Simulation summary

* Nb (Im-3m), substitutional Fe (Fe_Nb): RPBE (remark: it's magnetic in only some functionals) local magnetic moment of the Fe defect atom, positive when parallel to the cell's total moment 1.28 Bohr magnetons